- SbScTe<sub>3</sub> in Pnma, (001) face: r2SCAN+rVV10 γ<sub>surf</sub> 0.18 J m⁻²
- CaFe2O4-type BaHo<sub>2</sub>O<sub>4</sub>: r2SCAN+rVV10 bulk modulus 134 GPa
- intermetallic LaMg<sub>4</sub>Ni<sub>2</sub> in P4<sub>2</sub>/mnm: r2SCAN meta-GGA magnetic moment per atom 0.00 μB per atom
- pyrochlore Gd<sub>2</sub>O<sub>7</sub>Ti<sub>2</sub>: HSE06 hybrid DFT calculated energy gap 4.42 eV [experiment: band gap = 3.5 eV (cubic pyrochlore)]